When a (110)-oriented ordered Ba0.25Ca0.75Se surface [P4/mmm] (15.3 Å thick film) is calculated with HSEsol, the computed direct band gap is 2.852 eV.
We ran HISS on a (010)-oriented K2HgTe2 surface [C2/m] (14.1 Å thick film) and found that its computed direct band gap is 2.770 eV.
When a 2D sheet of SnGeSTe [Pm] (2 monolayers) is calculated with DFT-HSE06, the computed direct band gap is 1.009 eV and the directional harmonic mean hole mass ⟨1/mh*⟩⁻¹ is 0.198 m_0.
We ran HSEsol on a (100)-oriented Mg3SnSe4 surface [I-42m] (15.4 Å thick film) and found that its computed direct band gap is 0.361 eV.
We ran DFT-HSE06 on a (11-20)-oriented CdGa2HfO6 surface [P-3m1] (5.1 Å thick film) and found that its computed direct band gap is 3.675 eV.
When a sheet of ZrS2I2 [C2/m] (4 layers) is calculated with rVV10, the computed direct band gap is 1.252 eV.
We ran HSE12s on a 2D sheet of Ga2Se5 [C2/m] (1-layer slab) and found that its computed direct band gap is 2.555 eV.
When HfTiSi2O8 [Immm] is calculated with DFT (LDA), the computed direct band gap is 1.337 eV.
When a (11-20)-oriented GaAl3AsSb3 surface [P3m1] (10.7 Å thick film) is calculated with DFT-HSE06, the computed direct band gap is 1.614 eV.
When a 2D sheet of In2Sb4Se4Te5 [Cm] (2 monolayers) is calculated with HSE06+D3(BJ), the computed direct band gap is 0.685 eV.
We ran HISS on a (11-20)-oriented Ga3BN3P surface [P3m1] (7.9 Å thick film) and found that its computed direct band gap is 2.373 eV.
When a 2D sheet of HfSnPtS6 [P312] (2 monolayers) is calculated with rVV10, the computed direct band gap is 1.361 eV.
We ran DFT-r2SCAN on a (010)-oriented zinc telluride surface [Pmmn] (13.2 Å thick film) and found that its computed direct band gap is 2.029 eV. Experiment gives bulk ZnTe (F-43m) a band gap of 2.26 eV (298 K).
We ran r²SCAN+rVV10 on a (100)-oriented RbBaBr3 surface [Pmmn] (4.9 Å thick film) and found that its computed direct band gap is 4.565 eV.
We ran DFT-HSE06 on the (100) surface of Sn2HgS3 [I4/mmm] (8.1 Å film) and found that its computed direct band gap is 1.925 eV.
We ran rVV10 on ZrSnS4 [C2/m] and found that its computed direct band gap is 1.112 eV.
When a (10-10)-oriented indium(III) nitride surface (12.3 Å thick film) is calculated with DFT-HSE06, the computed direct band gap is 0.872 eV. Experiment gives bulk InN (wurtzite, P63mc) a band gap of 0.7 eV (298 K, approximate).
We ran HSE12 on a (110)-oriented lead(IV) sulfide surface [Pa-3] (9.7 Å thick film) and found that its computed direct band gap is 2.318 eV.
We ran DFT-HSE06 on a (010)-oriented CaP4 surface [P21/c] (7.7 Å thick film) and found that its computed direct band gap is 1.393 eV.
When the (001) surface of Zn2SiF8 [C2/m] (8.5 Å film) is calculated with r²SCAN+D3(BJ), the computed direct band gap is 5.652 eV.
When FrICl2 [R-3m] is calculated with DFT-HSE06, the computed direct band gap is 3.803 eV and the directional harmonic mean hole mass ⟨1/mh*⟩⁻¹ is 1.703 m_0.
We ran DFT-HSE06 on PdAgO2 [C2/m] and found that its computed direct band gap is 2.168 eV.
When a (110)-oriented indium(III) phosphide surface (6.2 Å thick film) is calculated with HSE12s, the computed direct band gap is 1.662 eV. In the lab, bulk InP (zinc blende, F-43m) shows a band gap of 1.34 eV (300 K).
We ran DFT-PBEsol on a (11-20) thin film of Ga3AlPSb3 (slab thickness of about 8 Å, indexed in the ordered cell, Sb atoms nearest the surface replaced with As) and found that its computed direct band gap is 1.332 eV.
We ran DFT-HSE06 on the (100) surface of RbSrSb [P4/nmm] (8.4 Å film) and found that its computed direct band gap is 1.135 eV.
We ran DFT-r2SCAN on a (001)-oriented PtSbAs surface [P213] (12.4 Å thick film) and found that its computed direct band gap is 0.155 eV.
We ran HISS on a (001) thin film of YAgS2 (slab thickness of about 12 Å, indexed in the ordered cell, S atoms nearest the surface replaced with Te) and found that its computed direct band gap is 2.800 eV.
We ran DFT-HSE06 on RuSbAs [P21/c] and found that its computed direct band gap is 1.111 eV and its directional harmonic mean hole mass ⟨1/mh*⟩⁻¹ is 0.464 m_0.
We ran optB88-vdW on a (100) thin film of NiSiSe (thickness ~8 Å, S replacing the outermost Se atoms) (remark: doubtful: the gap is so narrow that the bands may be crossed or inverted) and found that its computed direct band gap is 0.156 eV.
When a (010)-oriented ScAlTa2O8 surface [Cmmm] (10.1 Å thick film) is calculated with HSEsol, the computed direct band gap is 3.645 eV.
We ran DFT-HSE06 on a (001)-oriented RuBiO4 surface [P21/c] (7.3 Å thick film) (remark: doubtful) and found that its computed direct band gap is 0.361 eV.
We ran r²SCAN-L on a (110)-oriented Cs2RbAsF6 surface [Fm-3m] (13.3 Å thick film) and found that its computed direct band gap is 4.406 eV.